Simulation summary

α-cristobalite SiO2(101) terminated by 4.9 non-geminal single silanol groups per nm², reaction O-Ge(OEt)3* + Sb(SiMe3)3 → O-Ge(OEt)2(Sb(SiMe3)2)* + SiMe3(OEt) (ligand swap with a co-reactant; following O-H* + Ge(OEt)4 → O-Ge(OEt)3* + EtOH; the grafted Ge is bonded to one O of the surface), slab model with a 1.63 nm² lateral cell by HSE06-D3(BJ)//r²SCAN+rVV10 (remark: not checked against measurements) -> adsorption energy before reaction (negative if bound) -0.91 eV, ΔE_rxn from the separated reactants to the separated products -1.07 eV, reaction energy at the most stable site found, from separated reactants to separated products -1.37 eV, energy of the adsorbed products relative to the separated reactants, before desorption -1.98 eV, product desorption energy 0.91 eV